Calculated properties

When a vanadium atom occupying a Hf lattice site in hexagonal HfB₂ (P6/mmm) (rich limits set by the pure elements or spontaneous vacancies, ignoring other compounds) is calculated with DFT (r2SCAN) (remark: not checked against measurements; may not be converged with the cell's size), the solution energy (Hf-rich, V from bulk V) is 1.69 eV and the solution energy (B-rich, V from bulk V) is -1.52 eV. We ran HSE06 (relaxed in HSE06) on hydrogen interstitial (H_i) in amorphous In-Ge oxide with In:Ge = 5:1 (155-atom sample no. 1) (remark: a learned potential made the glass; the activation energy is too high, to judge by measurements on In-Ga-Zn oxides) and found that its long-range migration barrier from the deepest site (charge +1) is 0.92 eV.